transition-state theory on RPBE with r2SCAN+rVV10's prefactor predicts that one adsorbed Cu atom at a step along the close-packed direction of Cu(100) with an alternating Cu–Mg edge (remark: the same calculation in r2SCAN+rVV10 missed its lab check on barriers; the adatom is metastable, as it's lower once it enters or rearranges the surface; the added element's arrangement is assumed) has a hopping rate per path along the step edge, at its foot, at 25 °C of 150000 s⁻¹, a hopping rate per path along the step edge, at its foot, at 100 °C of 4.6e+06 s⁻¹, a hopping rate per path along the step edge, at its foot, at 250 °C of 2.3e+08 s⁻¹ and a hopping rate per path along the step edge, at its foot, at 400 °C of 2e+09 s⁻¹.
transition-state theory on RPBE with r2SCAN+rVV10's prefactor predicts that a single Ir adatom at a B-type step on Ir(111) with 50% Sb in the edge row, at every other site (remark: the same calculation in r2SCAN+rVV10 missed its lab check on barriers; the adatom is metastable, as it's lower once it enters or rearranges the surface; the added element's arrangement is assumed) has a hopping rate per path along the step edge, at its foot, at 25 °C of 0.59 s⁻¹, a hopping rate per path along the step edge, at its foot, at 100 °C of 190 s⁻¹, a hopping rate per path along the step edge, at its foot, at 250 °C of 140000 s⁻¹ and a hopping rate per path along the step edge, at its foot, at 400 °C of 5.6e+06 s⁻¹.